With MACE-MPA-0 (machine-learned potential), we obtain for Ni12AlAs3 (P4/mmm) a c44 of 79.33 GPa and a ν (Hill average) of 0.333. Calculations on the (10-10) CaAuSb surface (P63mc) (film 4.0 angstroms in thickness) with hybrid DFT (HSE06) (remark: doubtful: it includes the strain energy of another functional's geometry) yield a specific surface energy of 0.7 J m⁻².